Calculated properties

According to r2SCAN meta-GGA, hexagonal CuLaAs [P63/mmc] has a real relative permittivity (n² − k²) at 633 nm of 5.7 and an optical dielectric constant (imaginary part, 633 nm) of 18. At the r2SCAN+rVV10 level, Ga4Bi3As [P-43m] shows a real relative permittivity (n² − k²) at 633 nm of 11 and an optical dielectric constant (imaginary part, 633 nm) of 12. At the r2SCAN meta-GGA level, orthorhombic PtPdMo [Pnma] shows a real relative permittivity (n² − k²) at 633 nm of 4.7 and an optical dielectric constant (imaginary part, 633 nm) of 36. According to r2SCAN meta-GGA, C15 Fe2Np has a real relative permittivity (n² − k²) at 633 nm of 0.30 and an optical dielectric constant (imaginary part, 633 nm) of 30. At the r2SCAN meta-GGA level, monoclinic GaAgBa2 [P21/m] shows a real relative permittivity (n² − k²) at 633 nm of -3.7 and an optical dielectric constant (imaginary part, 633 nm) of 14. At the r2SCAN meta-GGA level, orthorhombic Au5AgLa6 [Immm] shows a real relative permittivity (n² − k²) at 633 nm of -4.3 and an optical dielectric constant (imaginary part, 633 nm) of 17. At the r2SCAN meta-GGA level, IrB [Cmcm] shows a real relative permittivity (n² − k²) at 633 nm of 18 and an optical dielectric constant (imaginary part, 633 nm) of 17. According to r2SCAN meta-GGA, Sc2MgRh5Si2 [P4/mbm] has a real relative permittivity (n² − k²) at 633 nm of -2.1 and an optical dielectric constant (imaginary part, 633 nm) of 15.